Computed values

r2SCAN+rVV10 predicts that a substrate-free HfO2 film with a thickness of 8 cation layers, cut parallel to the (010) plane of the polar Pca21 crystal (polar axis along c, clean surfaces) (remark: this method missed its lab check) has a bulk-referenced out-of-plane strain between cation planes 1 and 2 (labeled from the surface, two-face average) of -3.4 %, a bulk-referenced out-of-plane strain between cation planes 2 and 3 (labeled from the surface, two-face average) of 0.2 %, a bulk-referenced out-of-plane strain between cation planes 3 and 4 (labeled from the surface, two-face average) of -0.4 % and a bulk-referenced out-of-plane strain between cation planes 4 and 5 (labeled from the surface, two-face average) of 0.1 %.

r2SCAN+rVV10 predicts that a substrate-free Hf0.5Zr0.5O2 film with a thickness of 8 cation layers, cut parallel to the (101) plane of the polar Pca21 crystal (polarization along the c axis, alternating Hf/Zr layers, OH⁻ added to the positive side and H⁺ to the negative side, 1 of each per 37 Å² surface cell) (remark: not checked against measurements) has an interlayer relaxation between cation layers 1 and 2 relative to the bulk (numbered from the positive polar surface) of -9.4 %, an interlayer relaxation between cation layers 2 and 3 relative to the bulk (numbered from the positive polar surface) of 1.2 %, an interlayer relaxation between cation layers 3 and 4 relative to the bulk (numbered from the positive polar surface) of 0.2 %, an interlayer relaxation between cation layers 4 and 5 relative to the bulk (numbered from the positive polar surface) of 0.3 %, an interlayer relaxation between cation layers 5 and 6 relative to the bulk (numbered from the positive polar surface) of -1.8 % and an interlayer relaxation between cation layers 6 and 7 relative to the bulk (numbered from the positive polar surface) of 4.9 %.

r2SCAN+rVV10 predicts that a free-standing (011) film of 8 cation layers cut from polar orthorhombic (Pca21) ZrO2 (polar axis c, with 2 × (OH⁻ added on the positive face and H⁺ added on the negative face) per 38 Å² cell) (remark: not checked against measurements) has an interlayer relaxation between cation layers 1 and 2 relative to the bulk (numbered from the positive polar surface) of -14.7 %, an interlayer relaxation between cation layers 2 and 3 relative to the bulk (numbered from the positive polar surface) of 2.8 %, an interlayer relaxation between cation layers 3 and 4 relative to the bulk (numbered from the positive polar surface) of -4.8 %, an interlayer relaxation between cation layers 4 and 5 relative to the bulk (numbered from the positive polar surface) of -3.5 %, an interlayer relaxation between cation layers 5 and 6 relative to the bulk (numbered from the positive polar surface) of -3.7 % and an interlayer relaxation between cation layers 6 and 7 relative to the bulk (numbered from the positive polar surface) of 0.9 %.